Calculated properties

With Quantum ESPRESSO (PBE, equivalent core), we obtain for the H3C–Si(O)–Si(NH)–OH dimer with one O atom inserted into the dimer bond a N 1s shift of -1.22 eV and a Si 2p shift of the right atom of 1.87 eV.
Calculations on the oxygen-bridged dimer NC–Si(NH)–O–Si–H on a surface strained by −1% with VASP (PBE, initial state) yield a N 1s shift of -0.33 eV, a Si 2p shift of the left atom of 0.77 eV and a Si 2p shift of the right atom of 0.38 eV.
With r2SCAN ΔSCF with a full core hole, we obtain for the Si–Si dimer with H2N– on the left atom and –F on the right under +2% applied strain a N 1s shift of -0.27 eV.
With Quantum ESPRESSO (PBE, equivalent core), we obtain for the oxygen-bridged dimer H2N–Si(CH2)–O–Si–H on a surface strained by +1.5% a N 1s shift of 0.24 eV.
Calculations on NC–Si–S–Si–F dimers at +1.6% strain with VASP (PBE, initial state) yield a N 1s shift of -1.08 eV and a Si 2p shift of the right atom of 0.74 eV.
Calculations on the HO-Si-CH2-Si-NH2 dimer configuration (strain ε = +1%) with VASP (PBE, half hole) yield a N 1s shift of 0.53 eV and a Si 2p shift of the right atom of 1.03 eV.
With r2SCAN ΔSCF with a full core hole, we obtain for a surface of NC–Si–O–Si–OH dimers strained by +0.5% a N 1s shift of -0.82 eV, a Si 2p shift of the left atom of 1.58 eV and a Si 2p shift of the right atom of 1.36 eV.